{"formula": "the reaction Mo(acac)* → Mo* + acac* on Mo(111)", "case": "acac: acetylacetonate", "xc": "rev-vdW-DF2", "remark": "this method missed its lab check; the barrier may be too low, as DFT didn't follow the whole path; an earlier saddle may be higher; the saddle is mainly another motion than the bond's breaking", "activation energy from the adsorbed reactant [eV]": 0.95}